Calculated properties

Calculations on a (11-20)-oriented surface of Ba3Ca4H12BrCl in P-6, no. 174 with r2SCAN yield an E_surf of 0.43 J m⁻².
Calculations on a (0001)-oriented surface of GdCu5In intermetallic in R-3m, no. 166 with r2SCAN yield an E_surf of 1.37 J m⁻².
Calculations on a (001)-oriented surface of AgScHfSe2S2 in P4_122, no. 91 with r2SCAN yield an E_surf of 0.57 J m⁻².
Calculations on a (100)-oriented surface of barium tungsten oxide (Ba4WO7) in C2/c, no. 15 with r2SCAN yield an E_surf of 0.60 J m⁻².